DFT results

GGA-PBEsol run on Mo diffusion along the (21-31) twin boundary in hcp Ru (remark: the same calculation in r2SCAN missed its lab check) finished: migration energy of the Mo–vacancy pair on Ru sites along [-12-1-3] = 2.03 eV, migration barrier of the pair of substitutional Mo and a vacancy on Ru sites (in the plane, perpendicular to [-12-1-3]) = 2.15 eV, Mo interstitial(cy) migration barrier along [-12-1-3] = 1.43 eV, migration barrier of the Mo interstitial or interstitialcy (in the plane, perpendicular to [-12-1-3]) = 1.95 eV